Computed values

Within LAK, a neutral S vacancy (next to 6 Mg) in MgSnS2 (Pmmm) (24-atom cell, from the pure elements) (remark: doubtful: it includes the strain energy of another functional's geometry) is found to have a ΔE_f of 3.81 eV.
Boron replacing germanium in scheelite-type zirconium germanate (on 1 of 8 sublattice sites) was studied in HSE06 (remark: doubtful: it includes the strain energy of another functional's geometry), where its energy of substitution equals 2.32 eV.